DFT results

1. Al3 As2 P1 (Imm2): SevenNet-l3i5 (machine-learned potential) bulk modulus 75 GPa
2. Ag2 Ge1 Pb1 Te4 (Ama2), biaxial ε_∥ = -1.6%, (001) plane: HSE06@PBE calculated bandgap energy 0.93 eV
3. Nb1 O6 Rb2 Ta1 (Fm-3m): WC cell volume per atom 13.0 A^3/atom
4. ordered Hg0.5Zn0.5Te (P3m1), uniaxial strain ε = +0.5% along [0001]: DFT-PBEsol frequency of the lowest Γ-point optical mode (negative values denote imaginary frequencies) 22.13 cm⁻¹
5. tetragonal rutile stannic oxide, uniaxial strain ε = -1.5% along [001]: DFT (LDA) frequency of the lowest Γ-point optical mode (negative values denote imaginary frequencies) 51.06 cm⁻¹
6. Ge1 Ir3 Si2 Ti3 (P-6): PET-OMAD-S (machine-learned potential) cell volume per atom 14.4 A^3/atom
7. wurtzite aluminum antimonide: DFT (r2SCAN) total energy per atom referenced to the zinc-blende (B3) structure 8.39 meV atom⁻¹
8. Al2 Hf1 O6 Sr1 (R32): RPBE (remark: doubtful: it includes the strain energy of another functional's geometry) formation energy per atom -2.72 eV/atom